According to BEEF-vdW, trigonal AlZnCu4Zr2 (P-3m1, trigonal) has a N(E) within ~0.2 eV of EF of 0.451 states/eV per atom.